Computed values

Within BEEF-vdW, a (10-10) film of Mn3Sn (slab thickness of about 9 Å) is found to have a density of states within about 0.2 eV of the Fermi level of 1.206 states/eV per atom, a spin polarisation near the Fermi level of 21.12 % and a largest spin moment on one atom of 2.192 μB.
Within DFT-HSE06, the (1 0 0) facet of CdZn4S5 (Imm2) (film thickness 5.8 Å) is found to have a surface energy of 0.48 J/m².